First-principles data

At the MACE-MPA-0 (machine-learned potential) level, monoclinic AlGaLu2O6 [Cm] (remark: without LO-TO splitting) shows a top optical phonon of 728 cm⁻¹.
According to DFT (PBEsol), cubic Al4Mn [Im-3m] has a density of 3.125 g/cm³, a mean distance to the nearest neighbour of 2.413 Å, a lattice constant a of 5.573 Å and a mean distance from the Al site to its 2 nearest neighbours of 2.413 Å. When Al4Mn (phase not stated) is measured, the density is 3.624 g/cm³ (X-ray).
According to DFT (PBE), cubic Ni21V2C6 [Fm-3m] has a largest spin moment on one atom of 0.000 μB.
At the DFT-LDA level, tetragonal W2CaSrS6 [P4/mmm] (remark: doubtful: it includes the strain energy of another functional's geometry) shows an energy of formation of -1.01 eV per atom.